Crystal & Space group & Theory & Remark & ΔH$_{f}$ [eV atom⁻¹] \\
\hline
KVCl$_{6}$ & F$\bar{4}$3m & PET-OMat-S (machine-learned potential) & - & -1.44 \\
Ti$_{2}$PdGe$_{2}$ & P4/mbm & PET-OMAD-S (machine-learned potential) & - & -0.70 \\
Pd$_{8}$SnPb$_{3}$ & Pm & r²SCAN & doubtful: it includes the strain energy of another functional's geometry & -0.31 \\
Ce$_{3}$UB$_{3}$C$_{5}$ & Pmm2 & SevenNet-0 (machine-learned potential) & - & -0.40 \\
Hf$_{5}$Ru$_{6}$Sn & Immm & PBEsol & - & -0.71 \\
NaBaBO$_{3}$ & C2/m & PBEsol & - & -2.58 \\
FeCo$_{5}$Ga$_{4}$ & P4/mmm & PBEsol & - & -0.27 \\
Ta3NbPt5 & Imm2 & vdW-DF-cx & doubtful: it includes the strain energy of another functional's geometry & -0.52 \\